| formula | space group | case | theory | remark | result |
|---|---|---|---|---|---|
| TiV2Co6Sn3 | Immm | at 16 GPa | r2SCAN | - | a 4.130 Å; lattice parameter b 5.893 Å; lattice constant c 12.40 Å; crystal density 9.459 g/cc; average distance from each atom to its closest neighbor 2.528 Å; shortest Sn–neighbor distance in the first coordination shell 2.525 Å |
| InAl4P4Sb | R3m | uniaxial strain ε = +1.5% along [11-20] | PET-OMat-S (machine-learned potential) | - | mean atomic volume 23.7 A^3/atom |
| RbAgSe | P4/nmm | - | HSE06 | - | crystal density 5.268 g/cc; average distance from each atom to its closest neighbor 3.033 Å; a 4.654 Å; lattice constant c 7.926 Å; average of the 9 shortest interatomic distances from the Rb site 3.525 Å |
| Mg4Ta2O9 | P63/m | - | PBEsol | doubtful | hole effective mass (harmonic mean over directions) 2.295 m_0 |
| InAu2Sb | Pmmm | - | HSE06 | - | theoretical VBM–CBM gap 0.00 eV |
| La3SnO | Pm-3m | -1.6% (001) biaxial strain | OFR2 | - | average DOS within approximately ±0.2 eV of the Fermi level 0.931 states/eV per atom; strain-induced change in total energy 6.956 meV per atom; avg. in-plane stress (+ = tension) -2.745 GPa |
| MnP-type PtSi | - | (100) plane strained biaxially by +3%, remaining dimensions unchanged | optB86b-vdW | - | average DOS within approximately ±0.2 eV of the Fermi level 0.260 states/eV per atom |
| Mg2PbSiSb4 | I-4 | - | r2SCAN | without LO-TO splitting | maximum zone-center phonon frequency (no LO-TO splitting) 327 cm^-1 |
| La5Nb2O12 | C2/m | - | r2SCAN | - | formation energy -3.52 eV/atom |
| Ga4NP2As | P-4m2 | - | PBEsol | - | theoretical VBM–CBM gap 0.23 eV |
| ScRhAu2 | P4/mmm | uniaxial strain ε = -1.5% along [110] | mBEEF | - | average DOS within approximately ±0.2 eV of the Fermi level 0.122 states/eV per atom; strain-induced change in total energy 1.809 meV per atom; σ_uniaxial (tensile > 0) -2.687 GPa |
| TaSi | P-6m2 | - | HSE06 | - | theoretical VBM–CBM gap 0.00 eV |
| CdAlSbSe | R3m | - | HLE17 | - | hole effective mass (harmonic mean over directions) 0.235 m_0 |
| Mn2FeAl | F-43m | - | PBEsol | doubtful | frequency of the lowest Γ-point optical mode (negative values denote imaginary frequencies) 197.9 cm^-1 |
| Sr2CuSi | R3m | - | r2SCAN | - | phonon resistivity ρ_ph perpendicular to c at room temperature 26.15 micro-ohm cm; phonon-limited resistivity along the c axis at room temperature 821.4 micro-ohm cm; electron-phonon coupling strength λ 0.316; electron mean free path (EMFP) at room temperature 7.007 nm |
| TiNbGaAl | Pmmm | -2% (100) biaxial strain | vdW-DF3-opt2 | - | theoretical VBM–CBM gap 0.00 eV |